perovskite SrZrO3 with 4 Ca for Sr in 8 formula units (one quasi-random cell, stress-free, space group Pm, pseudocubic axes a ≤ b ≤ c, single domain at 0 K and fixed strain) was studied in PBEsol (remark: the same calculation in r2SCAN+rVV10 missed its lab check; the perovskite cell's tilts and polarity may come from its cation order; the cell is polar, so this may be a frozen ferroelectric's response), where its average total (electronic + ionic) dielectric constant equals 39.3, its static dielectric constant ε0 in the a direction equals 49.4, its static dielectric constant along b equals 37.1 and its static dielectric constant along c equals 31.3.
polar o-phase (Pca21) ZrO2 containing uncompensated O vacancies at a site concentration of 6.25% (relaxed lattice, Zr32O60 simulation cell) was studied in r2SCAN (remark: not checked against measurements), where its ⟨ε^S⟩, static relative permittivity equals 25.8, its ε∞ (mean) equals 6.00, its low-frequency dielectric constant along [100], the long axis, at constant strain equals 22.6, its static dielectric constant along b at fixed strain equals 27.2 and its static k value along the polar c axis at fixed strain equals 27.4.
tetragonal (P42/nmc) ZrO2 with Gd on 12.5% of the cation sites and compensating vacancies on 3.12% of the O sites (clamped to the polar phase's (111) plane at -2% biaxial strain, in its own lowest orientation, one quasi-random Zr28Gd4O62 cell) was studied in LDA (remark: the same calculation in r2SCAN+rVV10 missed its lab check), where its ⟨ε^S⟩, static relative permittivity equals 32.8, its strain-clamped static relative permittivity normal to the film, c axis at about 55° to the normal equals 35.1, its minimum principal value of the static relative permittivity tensor at fixed strain equals 25.7, its middle principal static relative permittivity at fixed strain equals 35.3 and its largest principal static dielectric constant at fixed strain equals 37.6.
Within HSE06, Ti-doped tetragonal ZrO2 (P42/nmc) with 3.12% of the cation sites substituted (zero pressure, one Zr31TiO64 SQS) (remark: the same calculation in r2SCAN+rVV10 missed its lab check) is found to have a ⟨ε^S⟩, static relative permittivity of 50.8, a minimum principal value of the static relative permittivity tensor at fixed strain of 18.7, a middle principal static relative permittivity at fixed strain of 66.9 and a largest principal static dielectric constant at fixed strain of 66.9.
polar orthorhombic ZrO2 (space group 29) with cation-site Ca at 3.12% and compensating O vacancies on 1.56% of the O sublattice ((111) layer biaxially strained by -3%, one Zr31CaO63 quasirandom cell, no configurational averaging) was studied in r2SCAN (remark: not checked against measurements), where its ⟨ε^S⟩, static relative permittivity equals 26.0, its static dielectric constant normal to the film at fixed strain equals 28.3, its ε∞ (mean) equals 4.97, its low-frequency dielectric constant along [100], the long axis, at constant strain equals 20.5, its static dielectric constant along b at fixed strain equals 25.2 and its static k value along the polar c axis at fixed strain equals 32.2.
Within r2SCAN, tetragonal (P42/nmc) ZrO2 with Ga on 12.5% of the cation sites and Ta on 12.5% of the cation sites (stress-free, one quasi-random Zr24Ga4Ta4O64 cell) (remark: the same calculation in r2SCAN+rVV10 missed its lab check; the tetragonal cell is distorted, and is tetragonal only on average) is found to have a ⟨ε^S⟩, static relative permittivity of 55.2, a minimum principal value of the static relative permittivity tensor at fixed strain of 18.7, a middle principal static relative permittivity at fixed strain of 53.4 and a largest principal static dielectric constant at fixed strain of 93.5.
polar orthorhombic Hf0.5Zr0.5O2 (space group 29) with cation-site Ca at 3.12% and compensating O vacancies on 1.56% of the O sublattice (zero pressure, one Zr16Hf15CaO63 SQS) was studied in PBEsol, where its ⟨ε^S⟩, static relative permittivity equals 24.3, its low-frequency dielectric constant along [100], the long axis, at constant strain equals 21.2, its static dielectric constant along b at fixed strain equals 26.1 and its static k value along the polar c axis at fixed strain equals 25.6.
Within r2SCAN+rVV10 with PBEsol's Born charges and ε∞, rutile TiO2 with 1 Sr for Ti and 1 O vacancy in 16 formula units (lowest arrangement found, stress-free, space group Cm, the ideal rutile cell's axes a ≤ b, single domain at 0 K and fixed strain) (remark: this method missed its lab check; the rutile cell is partly reconstructed; the rutile cell can't hold a distortion that may lower it; the cell is polar, so this may be a frozen ferroelectric's response; undoped rutile TiO2 comes out much too soft) is found to have an average total (electronic + ionic) dielectric constant of 126, a static dielectric constant ε0 in the a direction of 92.1, a static dielectric constant along b of 92.1 and a static dielectric constant along c of 195.
Within HSE06, monoclinic (P21/c) ZrO2 with Yb on 6.25% of the cation sites and compensating vacancies on 1.56% of the O sites (stress-free, one quasi-random Zr30Yb2O63 cell) is found to have a ⟨ε^S⟩, static relative permittivity of 19.0, a minimum principal value of the static relative permittivity tensor at fixed strain of 16.2, a middle principal static relative permittivity at fixed strain of 19.7 and a largest principal static dielectric constant at fixed strain of 21.1.
P42/nmc tetragonal HfO2, Ba on 3.12% of cation sites, compensating O vacancies on 1.56% of O sites (lattice-matched to the polar phase's (001) plane under +2% biaxial strain, own minimum-energy orientation, cation disorder from a single Hf31BaO63 SQS) was studied in r2SCAN+rVV10 (remark: this method missed its lab check; the tetragonal cell is distorted, and is tetragonal only on average), where its ⟨ε^S⟩, static relative permittivity equals 36.1, its static permittivity normal to the film at fixed strain, with its fourfold axis in the film's plane equals 33.2, its minimum principal value of the static relative permittivity tensor at fixed strain equals 23.9, its middle principal static relative permittivity at fixed strain equals 30.7 and its largest principal static dielectric constant at fixed strain equals 53.7.
aluminum–titanium co-doped tetragonal HfO2 (P42/nmc), on 6.25% and 3.12% of cation sites respectively, with 1.56% of O sites vacant as compensation (zero pressure, one Hf29Al2TiO63 SQS) was studied in HSE06 (remark: the same calculation in r2SCAN+rVV10 missed its lab check; the tetragonal cell is distorted, and is tetragonal only on average), where its ⟨ε^S⟩, static relative permittivity equals 28.0, its minimum principal value of the static relative permittivity tensor at fixed strain equals 19.0, its middle principal static relative permittivity at fixed strain equals 30.8 and its largest principal static dielectric constant at fixed strain equals 34.1.
vacancy-compensated Al-doped ZrO2 (monoclinic, P21/c) with 6.25% Al on cation sites and 1.56% vacancies on O sites (lattice-matched to the polar phase's (111) plane under +3% biaxial strain, own minimum-energy orientation, cation disorder from a single Zr30Al2O63 SQS) was studied in PBEsol (remark: not checked against measurements), where its ⟨ε^S⟩, static relative permittivity equals 31.8, its static κ normal to the film at fixed strain, with the long axis about 55° and the 2-fold axis about 55° off the film normal and the normal in the obtuse angle equals 21.1, its ε∞ (mean) equals 5.32, its minimum principal value of the static relative permittivity tensor at fixed strain equals 19.3, its middle principal static relative permittivity at fixed strain equals 23.3 and its largest principal static dielectric constant at fixed strain equals 52.7.
vacancy-compensated Ga-doped ZrO2 (monoclinic, P21/c) with 6.25% Ga on cation sites and 1.56% vacancies on O sites (lattice-matched to the polar phase's (001) plane under +1% biaxial strain, own minimum-energy orientation, cation disorder from a single Zr30Ga2O63 SQS) was studied in LDA (remark: not checked against measurements), where its ⟨ε^S⟩, static relative permittivity equals 19.0, its static relative permittivity perpendicular to the film, strain fixed, long and twofold axes in-plane equals 21.7, its ε∞ (mean) equals 5.21, its minimum principal value of the static relative permittivity tensor at fixed strain equals 16.0, its middle principal static relative permittivity at fixed strain equals 19.3 and its largest principal static dielectric constant at fixed strain equals 21.7.
Within r2SCAN+rVV10, P42/nmc tetragonal Hf0.5Zr0.5O2, Al on 6.25% of cation sites, compensating O vacancies on 1.56% of O sites (lattice-matched to the polar phase's (001) plane under -1% biaxial strain, own minimum-energy orientation, cation disorder from a single Hf15Zr15Al2O63 SQS) (remark: this method missed its lab check; functionals disagree widely) is found to have a ⟨ε^S⟩, static relative permittivity of 56.8, a static permittivity normal to the film at fixed strain, with its fourfold axis in the film's plane of 76.2, a minimum principal value of the static relative permittivity tensor at fixed strain of 18.3, a middle principal static relative permittivity at fixed strain of 57.6 and a largest principal static dielectric constant at fixed strain of 94.5.
polar orthorhombic (Pca21) Hf0.5Zr0.5O2 with Al on 12.5% of the cation sites and compensating vacancies on 3.12% of the O sites ((111) film at 0% biaxial strain, one quasi-random Hf14Zr14Al4O62 cell) was studied in PBEsol (remark: not checked against measurements; a more distorted form of the stress-free polar phase is lower; linear only in small fields), where its ⟨ε^S⟩, static relative permittivity equals 30.8, its static dielectric constant normal to the film at fixed strain equals 27.4, its low-frequency dielectric constant along [100], the long axis, at constant strain equals 22.1, its static dielectric constant along b at fixed strain equals 29.2 and its static k value along the polar c axis at fixed strain equals 41.2.
Within PBEsol, anatase (TiO2)_8 containing 4 substitutional Hf at Ti positions (single stress-free SQS cell, P21, axes as in undistorted anatase, a ≤ b, mechanically clamped monodomain at 0 K) (remark: the same calculation in r2SCAN+rVV10 missed its lab check; the cell is polar, so this may be a frozen ferroelectric's response) is found to have an average total (electronic + ionic) dielectric constant of 40.6, a static dielectric constant ε0 in the a direction of 49.8, a static dielectric constant along b of 49.8 and a static dielectric constant along c of 22.1.
polar orthorhombic (Pca21) HfO2 with Cr on 6.25% of the cation sites and compensating vacancies on 1.56% of the O sites (stress-free, one quasi-random Hf30Cr2O63 cell) was studied in HSE06, where its ⟨ε^S⟩, static relative permittivity equals 20.3, its low-frequency dielectric constant along [100], the long axis, at constant strain equals 18.0, its static dielectric constant along b at fixed strain equals 21.7 and its static k value along the polar c axis at fixed strain equals 21.2.
Within LDA, TiO2 in its rutile form ((101) film strained 25% of the way to the lattice of MoO2, space group P21/c, the ideal rutile cell's axes, single domain at 0 K and fixed strain) (remark: the same calculation in r2SCAN+rVV10 missed its lab check; undoped rutile TiO2 comes out much too soft) is found to have an average total (electronic + ionic) dielectric constant of 411, a through-thickness static relative permittivity of 401, a static dielectric constant ε0 in the a direction of 282, a static dielectric constant along b of 342 and a static dielectric constant along c of 610.
polar orthorhombic Hf0.5Zr0.5O2 (space group 29) with cation-site Y at 6.25% and compensating O vacancies on 1.56% of the O sublattice ((111) layer biaxially strained by +2%, one Hf15Zr15Y2O63 quasirandom cell, no configurational averaging) was studied in r2SCAN+rVV10 (remark: not checked against measurements), where its ⟨ε^S⟩, static relative permittivity equals 26.1, its static dielectric constant normal to the film at fixed strain equals 24.7, its ε∞ (mean) equals 4.81, its low-frequency dielectric constant along [100], the long axis, at constant strain equals 21.2, its static dielectric constant along b at fixed strain equals 27.2 and its static k value along the polar c axis at fixed strain equals 30.0.
Within r2SCAN, Si-doped tetragonal HfO2 (P42/nmc) with 6.25% of the cation sites substituted (zero pressure, one Hf30Si2O64 SQS) (remark: the same calculation in r2SCAN+rVV10 missed its lab check; the tetragonal cell is distorted, and is tetragonal only on average; the cell is held, and may deform if free; functionals disagree widely) is found to have a ⟨ε^S⟩, static relative permittivity of 106.1, a minimum principal value of the static relative permittivity tensor at fixed strain of 19.3, a middle principal static relative permittivity at fixed strain of 45.8 and a largest principal static dielectric constant at fixed strain of 253.2.
polar orthorhombic HfO2 containing Sn on 6.25% of cation sites and uncompensated V_O on 1.56% of O sites (zero pressure, one Hf30Sn2O63 SQS) was studied in PBEsol (remark: not checked against measurements), where its ⟨ε^S⟩, static relative permittivity equals 22.8, its ε∞ (mean) equals 5.25, its low-frequency dielectric constant along [100], the long axis, at constant strain equals 20.4, its static dielectric constant along b at fixed strain equals 24.6 and its static k value along the polar c axis at fixed strain equals 23.6.
ZrO2:Mg,W (3.12 and 3.12 cat%, respectively) in the monoclinic P21/c phase (zero pressure, one Zr30MgWO64 SQS) was studied in r2SCAN, where its ⟨ε^S⟩, static relative permittivity equals 20.6, its minimum principal value of the static relative permittivity tensor at fixed strain equals 16.8, its middle principal static relative permittivity at fixed strain equals 21.6 and its largest principal static dielectric constant at fixed strain equals 23.4.
rutile-phase TiO2 containing 1 Sb in place of Ti and 1 N in place of O per 8 formula units (lowest-energy configuration found, relaxed at zero stress, space group Imm2, ideal rutile axes a ≤ b, single domain, clamped, 0 K) was studied in PBEsol (remark: the same calculation in r2SCAN+rVV10 missed its lab check; functionals disagree on how polar it is; the cell is polar, so this may be a frozen ferroelectric's response; undoped rutile TiO2 comes out much too soft), where its average total (electronic + ionic) dielectric constant equals 158, its static dielectric constant ε0 in the a direction equals 115, its static dielectric constant along b equals 115 and its static dielectric constant along c equals 244.
monoclinic (P21/c) HfO2:Ce, 6.25% cation substitution, dopants in successive adjacent cation planes perpendicular to the polar phase's c direction (relaxed lattice, Hf30Ce2O64 simulation cell) was studied in LDA, where its ⟨ε^S⟩, static relative permittivity equals 18.3, its minimum principal value of the static relative permittivity tensor at fixed strain equals 15.1, its middle principal static relative permittivity at fixed strain equals 19.0 and its largest principal static dielectric constant at fixed strain equals 20.9.